Crystal	Case	Functional	Remark	Result
clean (100)-oriented TiN surface	reaction MoF6 → MoF5* + F* at a full inhibitor layer of acetic acid (bound by AcOH → C2H3O2* + ½ H2; 5.6 per nm²), 1.78 nm² cell, gas at 10 Pa	transition-state theory on rev-vdW-DF2//r2SCAN+rVV10	not checked against measurements; each molecule is taken to wait as the bound ion; from a constrained structure, not a true saddle; its electronic state is in doubt; the adsorbed precursor is ionized, so this holds only at about one per cell; the inhibitors move aside, over an unknown barrier; the top may be a constrained point on the way into the layer; with estimated vibrations	log k (base 10, k in s⁻¹) for the surface reaction from the adsorbed state at 400 °C -1.4
bare tungsten(110)	reaction [C6H5N]H* + Zr(NMe2)4 → [C6H5N]Zr(NMe2)3* + HNMe2 (Zr(NMe2)4 = tetrakis(dimethylamido)zirconium) at a full inhibitor layer of aniline (bound by aniline → C6H6N* + ½ H2; 2.7 per nm²), 1.48 nm² cell, gas at 10 Pa	transition-state theory on optB88-vdW//r2SCAN+rVV10	not checked against measurements; with estimated vibrations	log10 of net reaction events per site per second at 150 °C, disregarding competing reactions -4.2; log10 of net reaction events per site per second at 250 °C, disregarding competing reactions -4.8; log10 of net reaction events per site per second at 350 °C, disregarding competing reactions -5.1
amorphous HfO₂ surface with an OH density of 6.7 nm⁻²	reaction O-H* + Hf(NMe2)4 → O-Hf(NMe2)3* + HNMe2 (Hf(NMe2)4 = tetrakis(dimethylamido)hafnium) at a full inhibitor layer of butyl(dimethylamino)dimethylsilane (bound by SiMe2(nBu)(NMe2) + H* → SiC6H15* + C2H7N; 2.5 per nm²), 1.19 nm² cell, gas at 10 Pa	transition-state theory on ωB97M-V//r2SCAN+rVV10	not checked against measurements; a surface atom is drawn up, over an unknown barrier; an unconfirmed saddle; one patch of a glass that a learned potential made; with estimated vibrations	log k (base 10, k in s⁻¹) for the surface reaction from the adsorbed state at 250 °C -15.6
bare TaN(100), cubic phase, distorted	reaction Ru(chd)(CO)3 → Ru(chd)(CO)2* + CO* (Ru(chd)(CO)3 = tricarbonyl(1,3-cyclohexadiene)ruthenium), 1.54 nm² cell	rev-vdW-DF2//r2SCAN+rVV10	not checked against measurements; a structure isn't fully relaxed; its electronic state is in doubt; the ideal slab's distortion is peculiar to this cell	ΔEr for forming the adsorbed products from the non-interacting reactants, with the surface annealed -2.38 eV
bare Cu(111)	bis(cyclopentadienyl)dimethylhafnium adsorbed on a full inhibitor layer of 3-hexyne (bound by hexyne → C6H9* + ½ H2; 2.7 per nm²), 1.48 nm² cell	r2SCAN+rVV10	not checked against measurements	molecular E_ads, negative for exothermic adsorption -0.58 eV
bare ruthenium(0001)	tricarbonyl(trimethylenemethane)ruthenium adsorbed on a full inhibitor layer of benzenethiol (bound by PhSH → C6H5S* + ½ H2; 1.9 per nm²), less one molecule per cell,, 1.57 nm² cell	r2SCAN+rVV10	not checked against measurements	molecular E_ads, negative for exothermic adsorption -3.71 eV
amorphous Si₃N₄ with surface densities of 4.3 NH₂ and 4.3 NH per nm²	reaction N-H* + Ru(EtCp)2 → N-Ru(EtCp)* + EtCpH (Ru(EtCp)2 = bis(ethylcyclopentadienyl)ruthenium) at a full inhibitor layer of (3-aminopropyl)triethoxysilane (bound by APTES → SiC9H22NO3* + H*; 1.7 per nm²), less one molecule per cell,, 1.16 nm² cell	r2SCAN+rVV10	an unconfirmed saddle; one patch of a glass that a learned potential made; the slab has a lower form	H–C distance of the forming or breaking bond in the activated complex 1.29 Å; Ru–N distance of the forming or breaking bond in the activated complex 2.14 Å; N–H distance of the forming or breaking bond in the activated complex 1.41 Å; shortest of the 5 reacting Ru–C distances at the transition state 2.16 Å; transition-state Ru···C separation, maximum of 5 reacting pairs 2.98 Å
methylated amorphous SiO2 (a model of SiOCH), with 2.8 Si-CH3 and 1.4 OH per nm², carrying the product of O-H* + CoCp(CO)2 → O-Co(CO)2* + CpH	H2 adsorbed, 1.45 nm² cell	HSE06-D3(BJ)//r2SCAN+rVV10	not checked against measurements; a structure isn't fully relaxed; one patch of a glass that a learned potential made; the slab may have a lower form	molecular E_ads, negative for exothermic adsorption -0.21 eV